DFT results

ferroelectric t-PbTiO3(001) (P4mm) between (001)-oriented aluminum plates with no voltage across them, 16 cation planes thick, ending in TiO2 below and PbO above, fcc Al strained to fit the film, abrupt single-domain model, polarized away from the top interface, planes counted from the interface that the polarization points away from by r²SCAN+rVV10 (remark: not checked against measurements; an electrode reconstructed) -> density of states at the Fermi level in cation plane 1 0.038 per eV per cation, density of states at the Fermi level in cation plane 2 0.014 per eV per cation, density of states at the Fermi level in cation plane 3 0.0017 per eV per cation, density of states at the Fermi level in cation plane 4 0.0016 per eV per cation, density of states at the Fermi level in cation plane 5 0.00040 per eV per cation, density of states at the Fermi level in cation plane 6 0.026 per eV per cation
short-circuited TiC(111)/Pca2_1-Hf0.5Zr0.5O2(001)/TiC(111) heterostructure with each electrode terminated by its Ti plane, 8 cation planes thick, ordered alloy, rock-salt TiC strained to fit the film, abrupt single-domain model, polarization counted from cubic fluorite, polarized from bottom to top, with one O moved from the film's outermost layer into the electrode at the top interface, one per 79 Å², neutral cell, planes counted from the interface that the polarization points away from by r²SCAN+rVV10 (remark: not checked against measurements; an electrode reconstructed; the defect may be spread over several sites; the film became distorted at an interface) -> density of states at the Fermi level in cation plane 1 0.16 per eV per cation, density of states at the Fermi level in cation plane 2 0.011 per eV per cation, density of states at the Fermi level in cation plane 3 0.0013 per eV per cation, density of states at the Fermi level in cation plane 4 0.00032 per eV per cation, density of states at the Fermi level in cation plane 5 0.0010 per eV per cation, density of states at the Fermi level in cation plane 6 0.0084 per eV per cation
a shorted capacitor of polar (Pca21) Hf0.5Zr0.5O2 (001) between Ti-ended TiN(111) electrodes, 8 cation planes thick, ordered alloy, rock-salt TiN strained to fit the film, abrupt single-domain model, polarization counted from cubic fluorite, with Al in place of the metal of the electrode's first plane at its top interface, polarized away from the top interface, planes counted from the interface that the polarization points away from by r²SCAN+rVV10 (remark: not checked against measurements; the film became distorted at an interface) -> density of states at the Fermi level in cation plane 1 0.20 per eV per cation, density of states at the Fermi level in cation plane 2 0.012 per eV per cation, density of states at the Fermi level in cation plane 3 0.0014 per eV per cation, density of states at the Fermi level in cation plane 4 0.00037 per eV per cation, density of states at the Fermi level in cation plane 5 0.0014 per eV per cation, density of states at the Fermi level in cation plane 6 0.016 per eV per cation
short-circuited TiB2(0001)/Pca2_1-Hf0.5Zr0.5O2(001)/TiB2(0001) heterostructure with each electrode terminated by its Ti plane, 8 cation planes thick, ordered alloy, AlB2-type TiB2 strained to fit the film, abrupt single-domain model, polarization counted from cubic fluorite, polarized from bottom to top, with one O moved from the film's outermost layer into the electrode at the top interface, one per 79 Å², neutral cell, planes counted from the interface that the polarization points away from by r²SCAN+rVV10 (remark: not checked against measurements) -> density of states at the Fermi level in cation plane 1 0.12 per eV per cation, density of states at the Fermi level in cation plane 2 0.010 per eV per cation, density of states at the Fermi level in cation plane 3 0.0012 per eV per cation, density of states at the Fermi level in cation plane 4 0.0012 per eV per cation, density of states at the Fermi level in cation plane 5 0.012 per eV per cation, density of states at the Fermi level in cation plane 6 0.10 per eV per cation
Mo/o-Hf0.5Zr0.5O2/Mo stack in short circuit ((001)-oriented Pca2_1 film, (110)-oriented metal), 8 cation planes thick, ordered alloy, bcc Mo strained to fit the film, abrupt single-domain model, polarization counted from cubic fluorite, with Sc in place of all the outermost cations and 1/2 O removed for each outermost cation at its top interface, polarized toward the top interface, planes counted from the interface that the polarization points away from by r²SCAN+rVV10 (remark: not checked against measurements; the film became distorted at an interface) -> density of states at the Fermi level in cation plane 1 0.10 per eV per cation, density of states at the Fermi level in cation plane 2 0.0068 per eV per cation, density of states at the Fermi level in cation plane 3 0.00040 per eV per cation, density of states at the Fermi level in cation plane 4 4.4e-05 per eV per cation, density of states at the Fermi level in cation plane 5 0.00011 per eV per cation, density of states at the Fermi level in cation plane 6 0.0013 per eV per cation
short-circuited TiN(111)/Pca2_1-ZrO2(001)/TiN(111) heterostructure with each electrode terminated by its Ti plane, 8 cation planes thick, rock-salt TiN strained to fit the film, abrupt single-domain model, polarization counted from cubic fluorite, with 1/2 O added for each outermost cation at its top interface, polarized away from the top interface, planes counted from the interface that the polarization points away from by r²SCAN+rVV10 (remark: not checked against measurements) -> density of states at the Fermi level in cation plane 1 0.10 per eV per cation, density of states at the Fermi level in cation plane 2 0.014 per eV per cation, density of states at the Fermi level in cation plane 3 0.0038 per eV per cation, density of states at the Fermi level in cation plane 4 0.0045 per eV per cation, density of states at the Fermi level in cation plane 5 0.015 per eV per cation, density of states at the Fermi level in cation plane 6 0.13 per eV per cation
shorted capacitor of polar (Pca21) Hf0.5Zr0.5O2 (001) on Ti-ended TiN(111) and under Al(111), 8 cation planes thick, ordered alloy, rock-salt TiN and fcc Al strained to fit the film, abrupt single-domain model, polarization counted from cubic fluorite, polarized toward the top interface, planes counted from the interface that the polarization points away from by r²SCAN+rVV10 (remark: not checked against measurements; the top electrode is strained by up to 6.9%; an electrode reconstructed) -> density of states at the Fermi level in cation plane 1 0.20 per eV per cation, density of states at the Fermi level in cation plane 2 0.0087 per eV per cation, density of states at the Fermi level in cation plane 3 0.00091 per eV per cation, density of states at the Fermi level in cation plane 4 7.6e-05 per eV per cation, density of states at the Fermi level in cation plane 5 7.1e-05 per eV per cation, density of states at the Fermi level in cation plane 6 0.00069 per eV per cation
a shorted capacitor of wurtzite AlN (0001) between Pt(111) electrodes, 8 cation planes thick, fcc Pt strained to fit the film, single domain, with 1/3 O added for each outermost cation at its top interface, polarized toward the top interface, planes counted from the interface that the polarization points away from by r²SCAN+rVV10 (remark: not checked against measurements; an electrode reconstructed; an interface reacted) -> density of states at the Fermi level in cation plane 1 0.0070 per eV per cation, density of states at the Fermi level in cation plane 2 0.0012 per eV per cation, density of states at the Fermi level in cation plane 3 0.00013 per eV per cation, density of states at the Fermi level in cation plane 4 1.4e-05 per eV per cation, density of states at the Fermi level in cation plane 5 1.3e-05 per eV per cation, density of states at the Fermi level in cation plane 6 8.6e-05 per eV per cation
a shorted capacitor of polar (Pca21) ZrO2 (111) between Ru(0001) electrodes, 6 cation planes thick, hcp Ru strained to fit the film, abrupt single-domain model, polarization counted from cubic fluorite, polarized from bottom to top, with one O vacancy just under cation plane 6 from the bottom (by its place in the cubic fluorite), on a site that is threefold in the bulk, one per 46 Å², neutral cell, planes counted from the interface that the polarization points away from by r²SCAN+rVV10 (remark: not checked against measurements) -> density of states at the Fermi level in cation plane 1 0.090 per eV per cation, density of states at the Fermi level in cation plane 2 0.0050 per eV per cation, density of states at the Fermi level in cation plane 3 0.00033 per eV per cation, density of states at the Fermi level in cation plane 4 0.00046 per eV per cation, density of states at the Fermi level in cation plane 5 0.0083 per eV per cation, density of states at the Fermi level in cation plane 6 0.12 per eV per cation